Simulation summary

palladium(II) selenide (space group P4$_{2}$/mbc, tetragonal) / optB88-vdW / energy of formation -0.3 eV/atom